Computed values

Calculations on the reaction Ru(chd)(CO)3 → Ru(chd)(CO)2* + CO (Ru(chd)(CO)3 = tricarbonyl(1,3-cyclohexadiene)ruthenium) on amorphous Ta2O5 with 4.7 OH per nm² (1.27 nm² cell, gas at 10 Pa) with transition-state theory on r²SCAN+rVV10 (remark: this method missed its lab check on sticking probabilities; a lower path may exist; one patch of a glass that a learned potential made; the slab has a lower form) yield a log₁₀ of the net reaction rate per surface site (s⁻¹) at 150 °C, side reactions ignored of -8.1, a log₁₀ of the net reaction rate per surface site (s⁻¹) at 250 °C, side reactions ignored of -6.8, a log₁₀ of the net reaction rate per surface site (s⁻¹) at 350 °C, side reactions ignored of -5.9 and a log₁₀ of the net reaction rate per surface site (s⁻¹) at 450 °C, side reactions ignored of -5.3.
Calculations on the reaction O-H* + MoOF4 → O-MoOF3* + HF on amorphous TiO2 with 4.1 OH per nm² (1.46 nm² cell, gas at 10 Pa) with transition-state theory on ωB97M-V//r²SCAN+rVV10 (remark: r2SCAN+rVV10 missed its lab check on sticking probabilities; one patch of a glass that a learned potential made) yield a log₁₀ of the net reaction rate per surface site (s⁻¹) at 150 °C, side reactions ignored of 4.2, a log₁₀ of the net reaction rate per surface site (s⁻¹) at 250 °C, side reactions ignored of 4.2, a log₁₀ of the net reaction rate per surface site (s⁻¹) at 350 °C, side reactions ignored of 3.9 and a log₁₀ of the net reaction rate per surface site (s⁻¹) at 450 °C, side reactions ignored of 3.4.